When the transition state for gas-phase ligand exchange between In(C2H5)F2 and Zn(C2H5)2 to give In(C2H5)2F and Zn(C2H5)F (reaction path with 2S+1 = 1) is calculated with ωB97X-D3(BJ), the length of the In-F bond being cleaved is 1.98 Å, the Mayer bond order for the In-F bond being cleaved is 0.69, the length of the Zn-C bond being cleaved is 2.01 Å, the Mayer bond order for the Zn-C bond being cleaved is 0.83, the interatomic distance R(In-C) of the incipient bond is 3.00 Å and the In–C Mayer bond order (forming bond) is 0.10.

When a ligand-transfer intermediate in the gas-phase reaction HfF4 + In(CH3)3 → Hf(CH3)F3 + In(CH3)2F (total spin 0, having both the existing and the new bonds) is calculated with ωB97X-D3(BJ), the In–F distance (bond formed in the reaction) is 2.29 Å and the Mayer bond order for the indium–fluorine bond established in the course of the reaction is 0.17.